At the PBEsol on HSE06 geometries level, N on O's site next to Ti on Zr's site in monoclinic ZrO2 (P21/c) (charge 0, spin 1/2, on the O site with 3 Zr at a mean 2.09 Å, about C1 symmetry, nucleus: Zr with 6 O at 2.05 to 2.25 Å and 1 N at 2.18 Å, 2.18 Å from the atom with the most spin) (remark: hardly checked against measurements for such a metal; this charge is never the stable one; the isotropic part lacks core polarization) shows a ⁹¹Zr anisotropic hyperfine coupling constant b (A∥ = a + 2b) of -1.26 MHz.